Simulation summary

Crystal & Symmetry & Functional & Volume per atom [Å^3/atom] \\
\hline
tetragonal CoAg2Cu & P4/mmm & BEEF-vdW & 15.2 \\